With PBEsol on r2SCAN geometries, we obtain for Os_Re at the (0001) I2 stacking fault in Re (space group P6<sub>3</sub>/mmc) (remark: not checked against measurements) a segregation energy at the site closest to the fault plane (negative = bound) of 0.179 eV and a segregation energy at the lowest-energy site near the fault (negative = bound) of -0.005 eV.
With r2SCAN+rVV10 on rescaled rev-vdW-DF2 geometries, we obtain for Rh-substituted IrSi(011) (Si-terminated, one Si → Rh, site depth 1.5 Å) (lattice parameters b < a < c) (remark: the same calculation in rev-vdW-DF2 missed its lab check on pure metals; a whole plane shifted sideways, so it may depend on the slab's size; reference state: a whole plane shifted sideways, so it may depend on the slab's size) an E<sub>seg</sub> (vs. equivalent site 4.5 Å deep, negative when this site is preferred) of -0.45 eV.